First-principles data

Ba4Te3 (space group R-3m, No. 166)
functional: r²SCAN+rVV10
ΔHf: -1.76 eV per atom

Zr5Ge4 (space group P1)
functional: r2SCAN meta-GGA
B0: 124 GPa

HfSnB (space group P-3m1)
functional: r2SCAN meta-GGA
weighted surface energy of the Wulff shape: 0.90 J/m^2
area fraction of the dominant facet family in the Wulff shape: 60 %
flatness of the Wulff construction: 2.79
degree of elongation of the equilibrium particle shape: 1
sphericity of the equilibrium crystal shape: 0.75
E_f of a 5 nm nanoparticle: -0.414 eV per atom

Hf2Zn2GeSi (112) surface (space group I4mm, No. 107)
functional: r2SCAN meta-GGA
E_surf: 1.11 J/m^2

Tl2Ge4O9 (space group P63/m, No. 176)
functional: r2SCAN meta-GGA
B0: 86 GPa

NaMg6AlGe3O13(OH)F (space group P-1)
functional: r2SCAN meta-GGA
shear modulus μ: 42 GPa
elastic modulus (E): 106 GPa

double perovskite La2MgSnO6
functional: r2SCAN meta-GGA
B0: 148 GPa

Mg2MnN2 (space group I4/mmm)
functional: r²SCAN+rVV10
largest atomic magnetic moment: 3.20 Bohr magnetons
magnetization: 0.00 T
energy gain of the FM state over the most stable alternative spin configuration: -81 meV per magnetic atom